First-principles data

gas-phase dissociative electron attachment e⁻ + Sn(iPr)(NMe2) → Sn(iPr)⁻ + NMe2 | B2GP-PLYP-D3(BJ)//ωB97X-D3(BJ) (remark: not checked against measurements) | minimum energy thermochemically required for the reaction at 0 K 1.82 eV